DFT results

compound	symmetry	system	method	remark	result
SiSn	R3m	-1.5% biaxial strain in the (0001) plane, other dimensions held	DFT-PBEsol	-	average distance from each atom to its closest neighbor 2.501 Å; shortest Sn–X distance (X in the first shell) 2.557 Å; longest Sn bond length in the first coordination shell 2.785 Å
hexagonal PbBeS2	P-6m2	-	rev-vdW-DF2	-	calculated lowest direct band-gap energy E_dir 0.814 eV
tetragonal Ga4PAs3	I-42m	biaxially strained by -3% in the (001) plane	GFN1-xTB (tight binding)	-	strain energy E_s 12.84 meV per atom; ⟨σ_∥⟩ (tension positive) -3.029 GPa
MoCo9	P-6m2	-	PET-OMat-S (machine-learned potential)	-	bulk modulus B 188 GPa
tetragonal GeBi2Se2Te2	I-4m2	-	DFT-PBEsol	-	mean atomic volume 30.1 Å³/atom
AgZn3	P-6m2	+1.2% biaxial strain in the (0001) plane	optB88-vdW	doubtful	density of electronic states g(E) within roughly 0.2 eV on either side of the Fermi level 0.236 states/eV per atom; average v_F 11.56 10⁵ m/s; strain energy E_s 1.524 meV per atom
monoclinic Zr2PtNiSi4	Pm	biaxially strained by +2% in the (001) plane	DFT-r2SCAN	-	density of electronic states g(E) within roughly 0.2 eV on either side of the Fermi level 0.302 states/eV per atom
rhombohedral LaBiAl2O6	R32	-	DFT-PBE	-	ΔE_f -2.63 eV atom⁻¹